Simulation summary

Formula & Symmetry & Functional & Result \\
\hline
Y$_{2}$CoNi$_{3}$Ge$_{4}$ & P$\bar{4}$m2 & r2SCAN & formation energy from the elements -0.68 eV per atom \\
Ti$_{2}$Ta$_{3}$Al$_{3}$ & Pmmm & r2SCAN & reflectivity at 450 nm 50 %; reflectivity at 550 nm 54 %; reflectivity at 633 nm 57 %; reflectivity at 650 nm 58 % \\
Ag$_{4}$Au$_{5}$Al & P4/mmm & r2SCAN & electronic density of states N(E$_{F}$) with SO coupling 0.25 per eV per atom \\
Tl$_{2}$Ag$_{2}$NpSe$_{4}$ & C2/m & r²SCAN+rVV10 & Tl 6s PDOS per atom integrated over occupied states 1.9; occupied Tl 6s band center relative to the valence band maximum -4.62 eV; Tl 6p PDOS per atom integrated over occupied states 1.0; Ag 4d PDOS per atom integrated over occupied states 9.8; occupied Ag 4d band center relative to the valence band maximum -3.90 eV; Np 6d PDOS per atom integrated over occupied states 2.3 \\
TiNbCr$_{4}$ & F$\bar{4}$3m & r2SCAN & imaginary dielectric function ε$_{2}$ (interband only) at 3 eV 23; imaginary dielectric function ε$_{2}$ (interband only) at 5 eV 9.5 \\
Y$_{5}$Ga$_{3}$ & P4/ncc & r2SCAN & Re(ε) at 633 nm -6.7; Im(ε) at 633 nm 12 \\
WMo2 & C2/m & r2SCAN & nearest-neighbour spacing d(Mo–Mo) 2.73 Å; nearest-neighbour bond length d(W–Mo) 2.73 Å \\
CaAgVO$_{4}$ & P2$_{1}$/m & r2SCAN & formation energy from the elements -2.32 eV per atom \\
Ce$_{2}$NiPuS$_{5}$ & Cmc2$_{1}$ & HSE06 & calculated electronic band gap 0.16 eV \\
SrSI & C2/m & r²SCAN + spin-orbit coupling & valence-band spin splitting 0.00 meV; linear spin-splitting coefficient for holes 0.00 eV Å; spin-orbit-induced spin splitting in the conduction band 0.00 meV; linear spin-splitting coefficient of the conduction band 0.00 eV Å \\
zirconium digermanide & Cmcm & r2SCAN & C$_{44}$ 79.3 GPa; C$_{55}$ 107 GPa; C$_{66}$ 76.4 GPa \\
Ta$_{4}$SiSb$_{2}$ & I4/mcm & r2SCAN & abs. cross section per particle volume (small sphere in water, 400–700 nm) 12 μm²/μm³; abs. cross section per particle volume (small sphere in water, 700–1350 nm) 4.2 μm²/μm³ \\